DFT results

r2SCAN+rVV10 shifted to the HSE06 gap gives NaB$_6$C$_6$N$_{12}$H$_{30}$I (R$\bar{3}$, no. 148) a direct absorption onset at α = 1 μm⁻¹ of 5.62 eV, a calculated absorption onset energy minus bandgap of 0.27 eV, a direct absorption onset at α = 10 μm⁻¹ of 5.96 eV, an α$_{direct}$ at λ = 589 nm of 0.00 per μm and an ideal solar cell efficiency for a 0.5 μm thick absorber with direct absorption only of 0.0 %.
r2SCAN shifted to the HSE06 gap predicts that KB$_{21}$H$_{18}$ (C2, no. 5) has a direct absorption onset at α = 1 μm⁻¹ of 5.44 eV, a calculated absorption onset energy minus bandgap of 0.01 eV, a direct absorption onset at α = 10 μm⁻¹ of 5.53 eV, an α$_{direct}$ at λ = 589 nm of 0.00 per μm and an ideal solar cell efficiency for a 0.5 μm thick absorber with direct absorption only of 0.0 %.
r2SCAN+U+rVV10 shifted to the HSE06 gap gives alpha-VO(SO4) (P4/n) a direct absorption onset at α = 1 μm⁻¹ of 3.73 eV, a calculated absorption onset energy minus bandgap of 0.35 eV, a direct absorption onset at α = 10 μm⁻¹ of 5.82 eV, an α$_{direct}$ at λ = 589 nm of 0.00 per μm and an ideal solar cell efficiency for a 0.5 μm thick absorber with direct absorption only of 0.4 %.
r2SCAN+rVV10 shifted to the HSE06 gap gives Rb$_2$HfBrCl$_5$ (I4mm, no. 107) a direct absorption onset at α = 1 μm⁻¹ of 4.91 eV, a calculated absorption onset energy minus bandgap of 0.01 eV, a direct absorption onset at α = 10 μm⁻¹ of 5.27 eV, an α$_{direct}$ at λ = 589 nm of 0.00 per μm and an ideal solar cell efficiency for a 0.5 μm thick absorber with direct absorption only of 0.0 %.
r2SCAN shifted to the HSE06 gap predicts that LiReO$_4$ (P$\bar{1}$, no. 2) has a direct absorption onset at α = 1 μm⁻¹ of 5.76 eV, a calculated absorption onset energy minus bandgap of 0.02 eV, a direct absorption onset at α = 10 μm⁻¹ of 5.84 eV, an α$_{direct}$ at λ = 589 nm of 0.00 per μm and an ideal solar cell efficiency for a 0.5 μm thick absorber with direct absorption only of 0.0 %.
r2SCAN+rVV10 shifted to the HSE06 gap gives C$_7$H$_{10}$N$_2$O$_6$ (P2$_1$, no. 4) a direct absorption onset at α = 1 μm⁻¹ of 6.12 eV, a calculated absorption onset energy minus bandgap of 0.08 eV, a direct absorption onset at α = 10 μm⁻¹ of 6.19 eV, an α$_{direct}$ at λ = 589 nm of 0.00 per μm and an ideal solar cell efficiency for a 0.5 μm thick absorber with direct absorption only of 0.0 %.
r2SCAN+rVV10 shifted to the HSE06 gap gives MoO$_2$F$_2$ (Pmc2$_1$, no. 26) a direct absorption onset at α = 1 μm⁻¹ of 5.08 eV, a calculated absorption onset energy minus bandgap of 1.06 eV, a direct absorption onset at α = 10 μm⁻¹ of 5.17 eV, an α$_{direct}$ at λ = 589 nm of 0.00 per μm and an ideal solar cell efficiency for a 0.5 μm thick absorber with direct absorption only of 0.0 %.
r2SCAN shifted to the HSE06 gap + SOC predicts that beta-BiF$_3$ has a direct absorption onset at α = 1 μm⁻¹ of 5.14 eV, a calculated absorption onset energy minus bandgap of 0.07 eV, a direct absorption onset at α = 10 μm⁻¹ of 5.16 eV, an α$_{direct}$ at λ = 589 nm of 0.00 per μm and an ideal solar cell efficiency for a 0.5 μm thick absorber with direct absorption only of 0.0 %.
r2SCAN shifted to the HSE06 gap gives MgZr$_2$F$_{10}$ (C2/c, no. 15) a direct absorption onset at α = 1 μm⁻¹ of 8.44 eV, a calculated absorption onset energy minus bandgap of 0.20 eV, a direct absorption onset at α = 10 μm⁻¹ of 8.78 eV, an α$_{direct}$ at λ = 589 nm of 0.00 per μm and an ideal solar cell efficiency for a 0.5 μm thick absorber with direct absorption only of 0.0 %.
r2SCAN+rVV10 shifted to the HSE06 gap predicts that KNaPb$_2$Br$_6$ (R3, no. 146) has a direct absorption onset at α = 1 μm⁻¹ of 3.54 eV, a calculated absorption onset energy minus bandgap of 0.05 eV, a direct absorption onset at α = 10 μm⁻¹ of 3.91 eV, an α$_{direct}$ at λ = 589 nm of 0.00 per μm and an ideal solar cell efficiency for a 0.5 μm thick absorber with direct absorption only of 1.0 %.
r2SCAN+U+rVV10 shifted to the HSE06 gap gives TlMnNpCl$_6$ (P$\bar{3}$1c, no. 163) a direct absorption onset at α = 1 μm⁻¹ of 3.91 eV, a calculated absorption onset energy minus bandgap of 0.24 eV, a direct absorption onset at α = 10 μm⁻¹ of 4.68 eV, an α$_{direct}$ at λ = 589 nm of 0.00 per μm and an ideal solar cell efficiency for a 0.5 μm thick absorber with direct absorption only of 0.3 %.
r2SCAN shifted to the HSE06 gap predicts that YbAl$_3$(BO$_3$)$_4$ (R32, no. 155) has a direct absorption onset at α = 1 μm⁻¹ of 3.98 eV, a calculated absorption onset energy minus bandgap of 0.02 eV, a direct absorption onset at α = 10 μm⁻¹ of 4.03 eV, an α$_{direct}$ at λ = 589 nm of 0.00 per μm and an ideal solar cell efficiency for a 0.5 μm thick absorber with direct absorption only of 0.0 %.